Calculated properties

| Compound | Space group | Method | Bulk modulus B$_{0}$ [GPa] |
|---|---|---|---|
| rhombohedral Ag1 Ga1 La1 Ni1 | R3m, rhombohedral | DFT (PBEsol) | 84 |